Within r2SCAN+rVV10, monoclinic CsBiC2O6 in P21 is found to have an E_f of -1.62 eV per atom.
orthorhombic NbSe5 in Cmcm was studied in vdW-DF3-opt2, where its calculated E_g equals 0.00 eV.